Calculated properties

interstitial H in amorphous In-Ti oxide (In:Ti = 5:1), mean over samples by r²SCAN + transition-state theory (remark: a learned potential made the glass; the activation energy is too high, to judge by measurements on In-Ga-Zn oxides) -> log10 of the defect's diffusivity in cm²/s (charge +1, at 100 °C) -18.2, log10 of the defect's diffusivity in cm²/s (charge +1, at 200 °C) -14.7, log10 of the defect's diffusivity in cm²/s (charge +1, at 300 °C) -12.3, log10 of the defect's diffusivity in cm²/s (charge +1, at 400 °C) -10.7
an O vacancy in amorphous In-Ga-Zn oxide (In:Ga:Zn = 3:1:1), 168-atom sample no. 6 by DD-PBE0 + transition-state theory with r²SCAN prefactors (remark: a learned potential made the glass; not checked against measurements) -> log10 of the defect's diffusivity in cm²/s (charge +2, at 100 °C) -23.0, log10 of the defect's diffusivity in cm²/s (charge +2, at 200 °C) -18.0
an O vacancy in amorphous InGaZnO4 of low density (5.24 g/cm³), 168-atom sample no. 2 by DD-PBE0 + transition-state theory with r²SCAN prefactors (remark: a learned potential made the glass; not checked against measurements) -> log10 of the defect's diffusivity in cm²/s (at 100 °C, Fermi level at the conduction band minimum, with trapping at charge 0) -36.8, log10 of the defect's diffusivity in cm²/s (at 200 °C, Fermi level at the conduction band minimum, with trapping at charge 0) -29.3
H_i defect in amorphous In-Hf oxide, cation ratio In:Hf = 5:1, mean across samples by DD-PBE0 + transition-state theory with r²SCAN prefactors (remark: a learned potential made the glass; the activation energy is too high, to judge by measurements on In-Ga-Zn oxides) -> log10 of the defect's diffusivity in cm²/s (charge +1, at 100 °C) -17.9, log10 of the defect's diffusivity in cm²/s (charge +1, at 200 °C) -14.4, log10 of the defect's diffusivity in cm²/s (charge +1, at 300 °C) -12.1, log10 of the defect's diffusivity in cm²/s (charge +1, at 400 °C) -10.4
V_O in amorphous In-Ga-Zn-O (In:Ga:Zn = 2:1:1 at. ratio), mean across samples by HISS + transition-state theory with r²SCAN prefactors (remark: a learned potential made the glass; not checked against measurements) -> log10 of the defect's diffusivity in cm²/s (charge +2, at 100 °C) -20.7, log10 of the defect's diffusivity in cm²/s (charge +2, at 200 °C) -16.5